compound  space group  system  functional  remark  result  experiment
scandium aluminum nitride (ScAlN₂)  P-3m1  -  DFT-r2SCAN  without LO-TO splitting  maximum zone-center phonon frequency (no LO-TO splitting) 772 cm⁻¹  -
Pt2 S2 Te4 Zr1  P3m1  +1.5% (0001) biaxial strain  HISS  -  calculated E_g 0.00 eV  -
Hf-Ir-Rh-In compound HfIrRhIn  I-4m2  -  DFT-r2SCAN  -  intrinsic resistivity at 300 K 9.9 uOhm cm  -
cotunnite-type SnCl2  Pnma  -  TPSSh  -  calculated E_g 3.84 eV  band gap 3.9 eV
zirconium germanate (ZrGeO₄)  Cmmm  -  DFT-r2SCAN  -  conduction-band effective mass 0.40 m_0  -
Sr5MgO6  C2/m  +1% biaxial strain in the (100) plane  RS-DDH  -  calculated E_g 5.89 eV  -
KAsF4  C2  -0.75% biaxial strain in the (001) plane  G0W0+BSE  -  binding energy E_bind of the lowest momentum-direct exciton 2.212 eV; lowest bright exciton energy 6.352 eV; n(589 nm) with excitonic effects 1.511  -
Ba1 O8 P2 Zr1  P-3m1  -  SCAN  -  calculated E_g 4.55 eV  -
lithium lead antimonide (Li₄PbSb₂)  R-3m  -  DFT (LDA)  -  conduction-band effective mass 0.21 m_0  -
tin germanide (SnGe)  P-6m2  +1.5% [0001] uniaxial strain  optB86b-vdW  -  D(E) averaged from about 0.2 eV below to about 0.2 eV above E_F 0.063 states/eV per atom  -
In3 Pd1 Pt2 Zn3 Zr3  Imm2  at 20 GPa  PET-OMAD-S (machine-learned potential)  -  lowest ω_opt(Γ) (< 0 if imaginary) 19.90 cm⁻¹  -
Ca1 Ge1 Pt2 Si1  I4mm  -  HISS  -  D(E) averaged from about 0.2 eV below to about 0.2 eV above E_F 0.389 states/eV per atom  -
Hf-Rh-Zn compound Hf₄RhZn  P4/mmm  -  DFT-r2SCAN  -  enthalpy of formation -0.43 eV atom⁻¹  -
tantalum tungsten vanadium carbide (TaWV₂C₄)  P3m1  -  PET-OMat-S (machine-learned potential)  -  enthalpy of formation -0.21 eV atom⁻¹  -
Al2 Li2 Se1 Te3  C2  -  DFT-HSE06  -  highest Gamma-point phonon wavenumber of the calculated cell 359.5 cm⁻¹  -
Al1 Ga3 N1 Sb3  Pmm2  -  PET-OMat-S (machine-learned potential)  -  bulk modulus B_0 56 GPa  -